Simulation summary

PET-MAD-S 1.6 (machine-learned potential) run on trigonal As2 Ga3 Sb1 in No. 156 (remark: without LO-TO splitting) finished: highest optical phonon frequency at Γ = 260 cm⁻¹
r2SCAN run on löllingite (FeAs2) (remark: without LO-TO splitting) finished: highest optical phonon frequency at Γ = 338 cm⁻¹
PBEsol run on hexagonal Ag1 N1 Sn1 in No. 186 (remark: without LO-TO splitting) finished: highest optical phonon frequency at Γ = 457 cm⁻¹
WC run on hexagonal Hg1 S2 Zn1 in No. 186, ε_[11-20] = +1.6%, uniaxial (remark: without LO-TO splitting) finished: highest optical phonon frequency at Γ = 338 cm⁻¹